formula	space group	system	method	result	measured
Cu2ZnSiSe4	I-42m	-	r2SCAN+rVV10	volume 20.8 Å³/atom	-
lithium beryllium chromium oxide (LiBe2CrO4)	P3m1	-	r2SCAN+U	largest atomic moment 2.33 μB; magnetisation 0.00 T; lead of parallel spins over the best other order -121.5 meV per magnetic atom	-
TlAg2PSe4	I-42m	-	r2SCAN+rVV10	formation energy -0.23 eV/atom	-
Co3SbO6	R3	-	r2SCAN+U	volume 10.4 Å³/atom	-
gallium aluminum phosphide (GaAlP2)	P-4m2	-	r2SCAN with spin-orbit coupling	split-off energy of the valence edge in r2SCAN 0.070 eV; spin splitting at the valence edge in r2SCAN 0.000 meV; Rashba coefficient of the valence edge in r2SCAN 0.01 eV Å; spin splitting at the conduction edge in r2SCAN 3 meV; valley splitting of the valence edge in r2SCAN 0.000 meV	-
LiPbSbTe3	Cm	-	r²SCAN	density 6.35 g/cm³; energy above competing phases 30 meV/atom; cohesive energy 2.78 eV/atom	-
BSe	R-3m	-	HSE	computed band gap 2.65 eV	-
manganese technetium oxide (MnTcO3)	R32	-	r2SCAN+U	density 5.93 g/cm³	-
calcium cadmium sulfide (CaCdS2)	F-43m	-	r²SCAN	density 3.20 g/cm³; energy above competing phases 191 meV/atom; cohesive energy 3.71 eV/atom	-
KO	Cmce	-	GGA-PBE	formation energy -1.05 eV/atom	formation enthalpy -495.8 kJ/mol for K2O2 (298 K)
Li5Ca2Zr3N7	R3m	-	r²SCAN	volume 11.1 Å³/atom	-
calcium manganese oxide (CaMn4O8)	P-1	-	r2SCAN+U+rVV10	computed band gap 1.07 eV	-
Zr-Ir-Ga compound ZrIrGa	P-62m	-	GGA-PBE	density 11.22 g/cm³; energy above competing phases -129 meV/atom; cohesive energy 6.23 eV/atom; states at Fermi level 0.57 per eV per atom	-
Th2N2Te	P-3m1	-	GGA-PBE	formation energy -1.73 eV/atom	-
LaAsTe	Pnma	-	r²SCAN	density 6.55 g/cm³; energy above competing phases -47 meV/atom	-
CaLaW4Si4C2	Cmmm	ISPIN = 1	r²SCAN	density 9.02 g/cm³; cohesive energy 6.32 eV/atom; states at Fermi level 0.40 per eV per atom	-
cesium silver oxide (CsAgO2)	Cmcm	-	r2SCAN+rVV10	formation energy -0.79 eV/atom	-
ilmenite-type MnGeO3	-	-	r²SCAN	density 5.60 g/cm³; energy above competing phases -12 meV/atom; cohesive energy 5.02 eV/atom	MnGeO3 (orthopyroxene (enstatite type), Pbca): density 4.777 g/cm³ (X-ray lattice constants)
Ca3Er4Rh2Po2	Imm2	-	r²SCAN	density 7.55 g/cm³; energy above competing phases 190 meV/atom; states at Fermi level 0.61 per eV per atom	-
Cs3TeCl	P6_3/mmc	-	HSE	computed band gap 2.96 eV	-
NaMn2O4	C2/c	-	r²SCAN	magnetic moment 0.00 μB/atom	-
manganese copper germanide (MnCuGe)	F-43m	-	r²SCAN	largest atomic moment 3.92 μB; magnetisation 1.00 T; size of the spin polarisation at Fermi level 57 %; lead of parallel spins over the best other order 132 meV per magnetic atom	-
thallium thorium fluoride (Tl2ThF6)	P-62m	-	HSE	volume 18.0 Å³/atom	-
CdAs	P21/c	-	r2SCAN+rVV10	formation energy -0.11 eV/atom	-
lanthanum copper rhodium oxide (La2CuRhO6)	R-3	element: Cu	PBEsol+U+V	mean U by linear response 9.56 eV; mean V to the ligands by linear response 1.07 eV; d share of the valence-band top by PBEsol+U+V 18 %	-
thallium gold fluoride (TlAuF6)	R-3m	-	r²SCAN	formation energy -1.40 eV/atom	-
copper aluminum tin sulfide (CuAlSnS4)	Imma	-	HSE	computed least direct gap 1.52 eV	-
Ca3SiO5	R-3	-	r²SCAN	density 2.52 g/cm³; energy above competing phases 224 meV/atom; cohesive energy 5.87 eV/atom	Ca3SiO5 (phase not stated): density 3.15 g/cm³
CaH(BH4)	Pmn2_1	vacant H site (Va_H)	the study of a defect (r2SCAN, against HSE06's band edges)	defect's formation energy in mid-gap, under the growth that favours it 1.42 eV	-
LiBi3O6	R3	-	r2SCAN+D4	magnetic moment 0.00 μB/atom	-
iridium platinum boride (Ir6PtB3)	R3m	-	r²SCAN	magnetic moment 0.00 μB/atom	-
chromium rhenium boride (Cr4ReB3)	I4/mcm	-	r²SCAN	magnetic moment 0.00 μB/atom	-